DFT results

* CrRh3Ga2 (space group P-3m1, No. 164): DFT (r2SCAN) maximum sphere-projected spin moment 3.08 μ_B